First-principles data

1. Nb2CoSb (P2_1/m): DFT (PBEsol) lowest optical phonon frequency at Γ (imaginary shown as negative) 78.41 cm⁻¹
2. Ti2Rh2CoCuAl2 (P-4m2): DFT-LDA lowest optical phonon frequency at Γ (imaginary shown as negative) 114.3 cm⁻¹
3. TiMoP2 (P6_3/mmc): DFT (PBEsol) lowest optical phonon frequency at Γ (imaginary shown as negative) 124.4 cm⁻¹
4. VCr5Sn2 (P-4m2): MACE-MPA-0 (machine-learned potential) lowest optical phonon frequency at Γ (imaginary shown as negative) 62.41 cm⁻¹
5. MoAl5 (R32): HSE06 hybrid DFT lowest optical phonon frequency at Γ (imaginary shown as negative) 171.9 cm⁻¹
6. BaCuTeF (P4/nmm): DFT (PBEsol) lowest optical phonon frequency at Γ (imaginary shown as negative) -34.04 cm⁻¹
7. BeTiIrAl (F-43m): DFT (PBEsol) lowest optical phonon frequency at Γ (imaginary shown as negative) 198.6 cm⁻¹, birefringence Δn (n_e − n_o) 0.000
8. AgTaNbSb3 (I2_12_12_1): PET-OMat-S (machine-learned potential) lowest optical phonon frequency at Γ (imaginary shown as negative) 61.82 cm⁻¹
9. KScTe4 (P4/nbm): LDA+U lowest optical phonon frequency at Γ (imaginary shown as negative) 54.01 cm⁻¹
10. Ti5Ir (P4/mmm): DFT (PBEsol) lowest optical phonon frequency at Γ (imaginary shown as negative) 105.5 cm⁻¹
11. AuCuO (Cmcm): MACE-MPA-0 (machine-learned potential) (remark: doubtful: it relaxed to a cell whose proportions differ from the given one's by over 8%) lowest optical phonon frequency at Γ (imaginary shown as negative) 11.85 cm⁻¹
12. C4Br4S3 (P-1), in the C4Cl4S3 lattice: rVV10 lowest optical phonon frequency at Γ (imaginary shown as negative) 37.30 cm⁻¹
13. ScPt5 (P6/mmm): PET-OMat-S (machine-learned potential) lowest optical phonon frequency at Γ (imaginary shown as negative) -76.15 cm⁻¹
14. LaY5Bi6 (C2/m): PET-MAD-S 1.6 (machine-learned potential) lowest optical phonon frequency at Γ (imaginary shown as negative) 38.13 cm⁻¹
15. MnCdAl2 (I4/mmm): DFT-LDA (remark: not the ground state) lowest optical phonon frequency at Γ (imaginary shown as negative) 107.0 cm⁻¹
16. NaNbO3 (Pm-3m), at 8 GPa: WC lowest optical phonon frequency at Γ (imaginary shown as negative) -147.5 cm⁻¹
17. V4CuTe8 (F-43m): PET-OMat-S (machine-learned potential) lowest optical phonon frequency at Γ (imaginary shown as negative) 67.50 cm⁻¹
18. Pt2Cu3 (I4/mmm): r2SCAN meta-GGA lowest optical phonon frequency at Γ (imaginary shown as negative) 76.32 cm⁻¹
19. Al4P3Bi (I-42m): DFT (PBEsol) lowest optical phonon frequency at Γ (imaginary shown as negative) 84.77 cm⁻¹
20. SrAuBiSe3 (P2_1/m): PET-OMat-S (machine-learned potential) lowest optical phonon frequency at Γ (imaginary shown as negative) 12.95 cm⁻¹
21. Hf2TaRu (P4/mmm): MACE-MPA-0 (machine-learned potential) lowest optical phonon frequency at Γ (imaginary shown as negative) 85.12 cm⁻¹
22. PdNi7 (P-6m2): EAM (force field) lowest optical phonon frequency at Γ (imaginary shown as negative) 114.2 cm⁻¹
23. Ca2ZrTiO6 (P4/mmm): DFT (PBEsol) lowest optical phonon frequency at Γ (imaginary shown as negative) -216.0 cm⁻¹, mean clamped-ion dielectric constant 5.356, onset of the high-absorption region (α ≥ 10/μm) 3.324 eV, R(589 nm) 18.61 %, refractive index n (λ = 589 nm) 2.517, extinction coefficient κ (λ = 589 nm) 0.001
24. PtNi4 (I4/mmm): SevenNet-l3i5 (machine-learned potential) lowest optical phonon frequency at Γ (imaginary shown as negative) 90.78 cm⁻¹
25. Co5Al3 (P3m1): PET-OMat-S (machine-learned potential) lowest optical phonon frequency at Γ (imaginary shown as negative) 57.93 cm⁻¹
26. TiPdSi (P63mc): MACE-MPA-0 (machine-learned potential) (remark: doubtful: it relaxed to a cell whose proportions differ from the given one's by over 8%) lowest optical phonon frequency at Γ (imaginary shown as negative) 117.1 cm⁻¹
27. Ag2Co3 (I4/mmm): PET-OMat-S (machine-learned potential) lowest optical phonon frequency at Γ (imaginary shown as negative) 82.33 cm⁻¹
28. Mn3Fe2Ni (P3m1): DFT (PBEsol) lowest optical phonon frequency at Γ (imaginary shown as negative) 89.42 cm⁻¹
29. LaCuO3 (Ama2): SevenNet-l3i5 (machine-learned potential) lowest optical phonon frequency at Γ (imaginary shown as negative) 98.81 cm⁻¹
30. In5P2Sb3 (Immm): PET-MAD-S 1.6 (machine-learned potential) lowest optical phonon frequency at Γ (imaginary shown as negative) -60.91 cm⁻¹
31. Ta2NbMo5 (I4/mmm): DFT (PBEsol) lowest optical phonon frequency at Γ (imaginary shown as negative) 127.1 cm⁻¹
32. MgNiC2 (P4/nmm): DFT (PBEsol) lowest optical phonon frequency at Γ (imaginary shown as negative) 97.68 cm⁻¹